Calculations on the Ti-In compound TiIn3 (I4/mmm) with MACE-MPA-0 (machine-learned potential) yield a lowest optical phonon at the zone centre (negative if imaginary) of 72.45 cm⁻¹.

Calculations on zirconium carbide (Zr5C) (R-3m) with r2SCAN meta-GGA yield a lowest optical phonon at the zone centre (negative if imaginary) of 39.94 cm⁻¹.

With HSE06 hybrid DFT, we obtain for Ba2RuInO6 (Fm-3m) (+1.5% biaxial strain in the (111) plane, other dimensions held) (remark: not the ground state) a lowest optical phonon at the zone centre (negative if imaginary) of 61.16 cm⁻¹.

Calculations on FeNi3Al4 (P4/mmm) (+2.4% biaxial strain in the (100) plane, other dimensions held) with r2SCAN meta-GGA yield a lowest optical phonon at the zone centre (negative if imaginary) of 117.2 cm⁻¹.

Calculations on LaNiO4 (P-1) (-1% uniaxial strain along [001]) with DFT (PBEsol) yield a lowest optical phonon at the zone centre (negative if imaginary) of 98.90 cm⁻¹.

With r2SCAN meta-GGA, we obtain for Rb3K3Hg3Te2Se (Imm2) (at 2 GPa) a lowest optical phonon at the zone centre (negative if imaginary) of 14.65 cm⁻¹, a mean electronic relative permittivity of 6.033 and a long-wavelength refractive index (mean over directions) of 2.456.

With r2SCAN meta-GGA, we obtain for francium molybdenum silver chloride (Fr2MoAgCl6) (Fm-3m) (on the lattice of Fr2MoAgBr6) a lowest optical phonon at the zone centre (negative if imaginary) of -26.54 cm⁻¹.

With DFT (PBEsol), we obtain for the Ba-Cu-Sn compound BaCu2Sn (R-3m) a lowest optical phonon at the zone centre (negative if imaginary) of 50.72 cm⁻¹, a resistivity from phonons at 300 K (in the basal plane) of 23.59 μΩ cm, a resistivity from phonons at 300 K (along c) of 98.49 μΩ cm, an electron-phonon coupling constant λ of 0.589 and an electrons' mean free path at 300 K of 6.638 nm.